Calculated properties

Sr2AuSn (Amm2) by PBEsol => formation energy per atom -0.65 eV/atom